## Sn$_2$Al$_2$O$_5$ in P$\bar{1}$
r2SCAN+rVV10 results
net magnetic moment μ: 0.00 μ_B/atom

## FeBiCaO$_4$ in P2$_1$2$_1$2$_1$
r2SCAN+U results
net magnetic moment μ: 0.00 μ_B/atom

## Hg$_2$Cu$_2$O$_5$ in Pna2$_1$
r2SCAN+rVV10 results
net magnetic moment μ: 0.00 μ_B/atom

## MgBa$_6$F$_{14}$ in R$\bar{3}$
r²SCAN results
net magnetic moment μ: 0.00 μ_B/atom

## Al2B in I4/m
r²SCAN results
net magnetic moment μ: 0.00 μ_B/atom

## AuAl2TiS5 in P21/m
r2SCAN+rVV10 results
net magnetic moment μ: 0.00 μ_B/atom

## TiHfLa$_3$LiO$_9$ in P$\bar{1}$
r²SCAN results
net magnetic moment μ: 0.00 μ_B/atom

## WCrF$_6$ in R32
r2SCAN+U results
net magnetic moment μ: 0.00 μ_B/atom

## Fe$_2$Zn$_3$Ba$_4$Si$_3$O$_{16}$ in P1
HSE results
remark: the magnetic order is undecided
net magnetic moment μ: 0.00 μ_B/atom

## Co$_2$Sb$_2$O$_5$ in Pnnm
r2SCAN+U+rVV10 results
net magnetic moment μ: 0.00 μ_B/atom

## Ga$_2$InGe$_3$ in Imm2
r²SCAN results
net magnetic moment μ: 0.00 μ_B/atom

## BiInTe2 in R-3m
rev-vdW-DF2 results
net magnetic moment μ: 0.00 μ_B/atom

## ZnNi$_4$SrP$_3$ in Cmcm
r²SCAN results
net magnetic moment μ: 0.00 μ_B/atom

## FeBa$_2$N in I4/mcm
r²SCAN results
net magnetic moment μ: 0.00 μ_B/atom

## Au$_3$Ag$_4$Ca$_3$ in I4/mmm
r²SCAN results
net magnetic moment μ: 0.00 μ_B/atom

## Al$_3$IrMo in Fm$\bar{3}$m
r²SCAN results
remark: the magnetic order is undecided
net magnetic moment μ: 0.23 μ_B/atom

## PdMgCa$_4$Si$_2$ in I4/mcm
GGA-PBEsol results
net magnetic moment μ: 0.00 μ_B/atom

## CuAgCaCl$_4$ in Imma
r²SCAN results
net magnetic moment μ: 0.00 μ_B/atom

## TaSiN3 in Pca21
r²SCAN results
net magnetic moment μ: 0.00 μ_B/atom

## indium(III) antimonide in R$\bar{3}$m
r2SCAN+rVV10 results
net magnetic moment μ: 0.00 μ_B/atom

## WLaO$_5$ in P$\bar{1}$
r2SCAN+rVV10 results
remark: the magnetic order is undecided
net magnetic moment μ: 0.07 μ_B/atom

## Ca2PbSnTeSe3 in Pmmm
r2SCAN+rVV10 results
net magnetic moment μ: 0.00 μ_B/atom

## cobalt(III) fluoride in C2/m
HSE results
net magnetic moment μ: 0.00 μ_B/atom

## TiGeO4 in Cmcm
r²SCAN results
net magnetic moment μ: 0.00 μ_B/atom

## Sn2NbTe6 in Pm
r2SCAN+rVV10 results
net magnetic moment μ: 0.00 μ_B/atom

## GaZnYO$_4$ in C2/c
r²SCAN results
net magnetic moment μ: 0.00 μ_B/atom

## V$_4$SnTl$_3$O$_{16}$ in Pmm2
r²SCAN results
remark: the magnetic order is undecided
net magnetic moment μ: 0.04 μ_B/atom

## Cs3Au3Bi2 in Cmcm
r²SCAN results
net magnetic moment μ: 0.00 μ_B/atom

## SnNb in P6$_3$/mmc
r²SCAN results
net magnetic moment μ: 0.00 μ_B/atom

## AlZr2Se6 in P21/m
r2SCAN+rVV10 results
net magnetic moment μ: 0.00 μ_B/atom

## BeTe in F-43m
r²SCAN results
net magnetic moment μ: 0.00 μ_B/atom

## Ni$_4$Ta$_2$Ca in P4/mmm
r²SCAN results
remark: the magnetic order is undecided
net magnetic moment μ: 0.01 μ_B/atom